Calculations on the band of the Si-H stretch of SiH bonded to three Si (one mode per cell) at the reacting site after the step Si-H* + HfBr4 → Si-HfBr3* + HBr on Si(100)-(2×1) with the dangling bond of each dimer atom saturated by H (1.2 nm² per periodic cell) with DFT (PBEsol) (remark: the product may have lower forms) yield a harmonic wavenumber of 2098 cm-1.